DFT results

Q: What does MACE-MPA-0 (machine-learned potential) give for the gadolinium aluminum gallium oxide GdAl2GaO6 in Cm, no. 8?
A: The Hill-averaged shear modulus G_H is 53.29 GPa, the modulus of elasticity (Hill average) is 142.2 GPa, the ω_max(Γ) of the simulation cell is 770.0 1/cm, the ν_H is 0.334, the polycrystalline longitudinal elastic wave velocity v_l is 6.385 km/s and the polycrystalline shear wave velocity is 3.187 km/s.

Task: estimate the WC result for the cadmium zinc oxide CdZnO2 in P-4m2, no. 115.
Answer: Hill-averaged shear modulus G_H 23.16 GPa, modulus of elasticity (Hill average) 65.49 GPa, elastic stiffness c11 177.5 GPa, elastic stiffness c12 82.78 GPa, elastic stiffness c13 119.1 GPa and elastic stiffness c33 144.9 GPa

Task: estimate the MACE-MPA-0 (machine-learned potential) result for intermetallic PdNiBi2 in P-3m1, no. 164.
Answer: Hill-averaged shear modulus G_H 30.21 GPa, modulus of elasticity (Hill average) 80.48 GPa, elastic stiffness c11 116.7 GPa, elastic stiffness c12 69.09 GPa, elastic stiffness c13 58.11 GPa and elastic stiffness c33 114.9 GPa

Task: estimate the SevenNet-l3i5 (machine-learned potential) result for the hafnium zirconium tantalum silicide Hf2ZrTaSi8 in C222, no. 21.
Answer: Hill-averaged shear modulus G_H 74.30 GPa, modulus of elasticity (Hill average) 189.5 GPa, ω_max(Γ) of the simulation cell 371.1 1/cm and energy relative to the composition-weighted average of HfZrSi4 and HfTaSi4 in their F222 forms -7.887 meV per atom